According to r²SCAN, an In atom (bonded to 5 O; 2.48 Å from the defect) at interstitial H (charge -1; as H on metal; nearest metals Ga at 1.5 Å, In at 2.5 Å, Ga at 2.8 Å, Ga at 2.9 Å and Ga at 3.2 Å) in non-crystalline In-Ga oxide of metal composition In:Ga = 1:5 (remark: not checked against measurements; a learned potential made the glass; usually not the lowest form at this charge; without the cell's charged background, about 0.2 eV higher per unit of positive charge; with the core hole its sign may differ) has an initial-state In 1s binding-energy shift (relative to its element's mean in the defect-free film) of 0.09 eV and an initial-state In 1s binding-energy shift (relative to the same atom without the defect) of -0.14 eV.

According to r²SCAN, an In atom (neighbours O at 2.10, 2.13, 2.14 and 2.34 Å; H at 1.77 Å; nearest metal Zn at 2.93 Å; 1.77 Å from the defect) at an O vacancy holding one H (charge -1; as H on metal; the missing O was bonded to 2 In, 1 Ga and 1 Zn; nearest metals Ga at 1.6 Å, In at 2.1 Å, In at 2.2 Å, Zn at 2.9 Å and Zn at 3.0 Å) in amorphous oxide with a metal composition of In:Ga:Zn = 3:2:1 (remark: not checked against measurements; a learned potential made the glass; it may ionize in a larger cell; metals trap two of the electrons, and in HSE06 such forms are almost never as stable as charge +1; without the cell's charged background, about 0.2 eV higher per unit of positive charge; with the core hole its sign may differ) has an initial-state In 1s binding-energy shift (relative to its element's mean in the defect-free film) of -0.18 eV and an initial-state In 1s binding-energy shift (relative to the same atom without the defect) of -0.12 eV.